Computed values

HSE06 ΔSCF on r2SCAN+rVV10 geometries gives a surface O atom (bonded to H and 2 La, and to Al of the adsorbate; donating an H bond to O; 0.1 Å above the adsorbate-free surface's top heavy atom) beside the adsorbed product of the step O-AlMe(OiPr)* + H2O → O-Al(OH)(OiPr)* + CH4 (earlier: AlMe2(OiPr) monomer binds at O-H and loses Me as CH4) on hydroxylated h-La2O3(0001) with 10.0 OH nm⁻² (0.83 nm⁻² coverage) (remark: its lab check passed, but had no case like this; one of several forms of this termination; the surface is metastable, as it has a lower form; the substrate's O line converged slowly; the product may have lower forms; a little less sure, as it converged slowly) an O 1s chemical shift referenced to the substrate's own O 1s line of 3.26 eV.
PBEsol ΔSCF on r2SCAN+rVV10 geometries predicts that an O atom (in C7H12NOZr; bonded to H and Zr, and to Hf of the surface) of the adsorbed product of the step O-Zr(C5H5)(NMe2)2* + H2O → O-Zr(C5H5)(NMe2)(OH)* + HNMe2 (earlier: ZrCp(NMe2)3 binds at O-H and loses NMe2 as HNMe2) on hydroxylated m-HfO2(-111) slab with 2.3 singly coordinated and 2.3 bridge-bonded OH groups per nm² of surface (0.76 nm⁻² coverage) (remark: not checked against measurements; the product may have lower forms) has an O 1s BE shift from O with 2 bonded H neighbors in H2O vapor of -2.72 eV.
PBEsol ΔSCF on r2SCAN geometries predicts that Ge on Zr's site next to La on Zr's site in monoclinic ZrO2 [P21/c] (charge -1, atom: O with 3 Zr at 2.03 to 2.10 Å, 3.0 Å from the defect) (remark: such values missed their lab check) has a ΔEB(O 1s) relative to the same site in the perfect lattice of -0.85 eV and an O 1s BE shift referenced to the mean over O sites in the pristine host of -0.63 eV.
LAK ΔSCF on r2SCAN geometries gives an O atom (neighbours Ga at 1.84 Å (which has 4 O), Ga at 1.89 Å (5 O), Ga at 1.95 Å (4 O); 3.61 Å from the defect) at an O vacancy with one H 3.6 Å away (charge -1; as H on metal; the missing O was bonded to 1 In and 2 Ga; the metals nearest to the vacant site are In at 1.5 Å, Ga at 1.7 Å, In at 2.5 Å, Ga at 3.0 Å and Ga at 3.3 Å) in amorphous In-Ga oxide (In:Ga = 1:2) (remark: not checked against measurements; a learned potential made the glass; metals trap two of the electrons, and in HSE06 such forms are almost never as stable as charge +1; without the cell's charged background, about 0.2 eV higher per unit of positive charge) a ΔBE(O 1s) relative to the O mean in the defect-free film of -0.17 eV.
LAK ΔSCF on r2SCAN geometries gives an O atom (bonded to 3 W at 2.06 to 2.35 Å and 1 Hf at 2.06 Å; 2.6 Å from the defect's centre; 1.4 Å outside the electrode's outer plane) at interstitial O (1.3 Å outside the electrode's outer plane) in a stack of amorphous HfO2 sandwiched between W(110) electrodes with 6.2 additional O atoms/nm² (remark: atoms' shifts narrowly missed their lab check; one small model of the interface; the stack has a lower, rebuilt form; includes a wider rearrangement of the stack; the shift's zero is unsure by a few tenths of an eV) an O 1s BE shift (reference: mean peak position in defect-free amorphous HfO2, 3–5.5 Å from the metal) of 0.02 eV.
HSE06 ΔSCF on r2SCAN geometries gives an O atom (neighbours Ga at 1.82 Å (which has 4 O), In at 2.11 Å (6 O), In at 2.19 Å (5 O)) in amorphous indium gallium zinc oxide with an atomic ratio of In:Ga:Zn = 3:1:1 (pristine, quenched model 7) (remark: not checked against measurements; a learned potential made the glass) a ΔBE(O 1s) relative to the O mean in the defect-free film of 0.63 eV.
PBEsol ΔSCF on r2SCAN geometries gives a nearest-neighbor V_O–Ca_Y pair in cubic yttrium sesquioxide (charge -1, on the Y site with 6 O at 2.28 Å, atom: O with 3 Y at 2.21 to 2.30 Å and 1 Ca at 2.37 Å, 2.4 Å from the defect) (remark: such values missed their lab check) an O 1s BE shift vs. pristine crystal of -0.58 eV.
PBEsol ΔSCF on HSE06 geometries predicts that an O atom (bonded to 1 Ge at 1.65 Å; 0.0 Å from the defect's centre; 5.1 Å into the amorphous GeO2 from the interface) at an O dangling bond (backed by one Ge) (charge -1; 5.1 Å into the amorphous GeO2 from the interface) in a stack of GeO2 on (001) germanium (remark: atoms' shifts narrowly missed their lab check; one small model of the interface) has a change in the same atom's O 1s binding energy on introducing the defect of -4.18 eV, an O 1s ΔBE, initial-state part (with defect minus without, same atom) of -2.99 eV and a screening part of the defect-induced O 1s core-level shift (same atom, with vs. without the defect) of -1.19 eV.
r2SCAN ΔSCF gives Na_Sr in antiferrodistortive strontium titanium trioxide (charge -1, atom: O with 2 Ti at 1.92 to 1.95 Å, 1 Na at 2.71 Å and 3 Sr at 2.73 to 2.84 Å, 2.7 Å from the defect) (remark: such values missed their lab check) a ΔEB(O 1s) relative to the same site in the perfect lattice of 0.03 eV, an O 1s BE shift referenced to the mean over O sites in the pristine host of 0.03 eV, an initial-state contribution to the O 1s core-level shift relative to the same site in the perfect crystal of 0.06 eV and a screening contribution to the O 1s binding-energy shift with respect to the corresponding site in the pristine crystal of -0.03 eV.
PBEsol ΔSCF on r2SCAN geometries predicts that a nearest-neighbor Si_Ga–In_Ga pair in monoclinic gallium sesquioxide (charge +1, on the Ga site with 6 O at 1.94 to 2.07 Å and the Ga site with 4 O at 1.84 to 1.87 Å, atom: O with 1 Si at 1.64 Å, 1 Ga at 1.88 Å and 1 In at 2.16 Å, 1.6 Å from the defect) (remark: such values missed their lab check) has a ΔEB(O 1s) relative to the same site in the perfect lattice of 1.07 eV and an O 1s BE shift referenced to the mean over O sites in the pristine host of 1.18 eV.
HSE06 ΔSCF on r2SCAN geometries predicts that an O atom (neighbours Ga at 1.86 Å (which has 4 O), Ga at 1.91 Å (4 O), In at 2.11 Å (5 O); 3.36 Å from the defect) at an O vacancy holding one H (charge +1; as H on metal; the missing O was bonded to 1 In and 2 Ga; nearest metals Ga at 1.8 Å, In at 1.9 Å, Ga at 2.8 Å, Ga at 3.3 Å and Ga at 3.4 Å) in amorphous In-Ga-Zn oxide (In:Ga:Zn = 2:3:1) (remark: not checked against measurements; a learned potential made the glass; without the cell's charged background, about 0.2 eV higher per unit of positive charge) has a ΔBE(O 1s) relative to the O mean in the defect-free film of 0.26 eV.
r2SCAN ΔSCF predicts that V_N in sinoite (disilicon dinitride oxide) (charge +3, atom: O with 3 Si at 1.76 to 1.93 Å, 4.6 Å from the defect) (remark: such values missed their lab check; metastable, as the same atoms form a lower defect; a lower, rearranged state exists) has an O 1s BE shift vs. pristine crystal of 2.73 eV, an O 1s initial-state CLS vs. defect-free bulk of 3.15 eV and a ΔEB(O 1s) due to final-state effects (vs. the pristine host) of -0.42 eV.
HSE06 ΔSCF predicts that an O atom (bonded to 2 Si at 1.63 to 1.65 Å with an angle of 123°; 3.4 Å from the defect's centre; 0.3 Å into the amorphous SiO2 from the interface) at interstitial H (charge 0; spin moment 1 μB; 0.1 Å into the 4H-SiC from the interface) in a stack of SiO2/4H-SiC(1-100) stack (remark: atoms' shifts narrowly missed their lab check; one small model of the interface; the mean of any spin-split line) has a change in the same atom's O 1s binding energy on introducing the defect of -0.02 eV.
r2SCAN ΔSCF on HSE06 geometries gives an O atom (bonded to 1 N at 1.47 Å, 1 Ga at 1.93 Å and 1 In at 2.25 Å; bonded to the added N; 1.6 Å into the amorphous InGaZnO4 from the interface) at an O vacancy with added N (charge +1; 0.3 Å into the amorphous InGaZnO4 from the interface) in a stack of bilayer of a-SiO2 on top of a-InGaZnO4 (remark: atoms' shifts narrowly missed their lab check; one small model of the interface; includes a wider rearrangement of the stack) a change in the same atom's O 1s binding energy on introducing the defect of 1.77 eV.
LAK ΔSCF on r2SCAN geometries gives an O atom (of a hydroxyl; neighbours Ga at 1.87 Å (which has 5 O), Ga at 2.14 Å (5 O); H at 0.971 Å; 0.97 Å from the defect) at interstitial H (charge -1; as a hydroxyl; nearest metals Ga at 2.3 Å, Ga at 2.8 Å, Ga at 2.8 Å, Ga at 2.8 Å and Ga at 3.2 Å) in amorphous In-Ga oxide (In:Ga = 1:5) (remark: a learned potential made the glass; the structure isn't a minimum in HSE06; metals trap two of the electrons, and in HSE06 such forms are almost never as stable as charge +1; without the cell's charged background, about 0.2 eV higher per unit of positive charge) a ΔBE(O 1s) relative to the O mean in the defect-free film of 1.14 eV.
PBEsol ΔSCF on HSE06 geometries gives an O atom (bonded to 4 La at 2.35 to 2.54 Å; 2.4 Å from the defect's centre; 3.1 Å into the amorphous La2O3 from the interface) at an O vacancy (charge +2; 3.5 Å into the amorphous La2O3 from the interface) in a stack of amorphous La2O3 on amorphous HfO2 (remark: atoms' shifts narrowly missed their lab check; one small model of the interface; includes a wider rearrangement of the stack) an EB − ⟨EB⟩ for O 1s (average taken inside the amorphous La2O3 without the defect) of 0.26 eV, an initial-state contribution to the O 1s core-level shift relative to the mean line position inside defect-free amorphous La2O3 of 0.30 eV and a final-state contribution to the O 1s core-level shift relative to the mean line inside defect-free amorphous La2O3 of -0.04 eV.